Calculated properties

Calculations on tetragonal Cl6 Cs4 Tl1 [#128] with r2SCAN+rVV10 yield a volume per atom of 35 Å³ per atom. With r²SCAN, we obtain for triclinic Ni1 Ru1 Te4 [#2] a volume per atom of 25 Å³ per atom. With r2SCAN+rVV10, we obtain for Zn2SnSiN4 [Pmn21] a calculated VBM–CBM gap of 1.6 eV. Calculations on monoclinic Ge1 O6 Zr2 [#15] with r²SCAN yield a volume per atom of 11 Å³ per atom.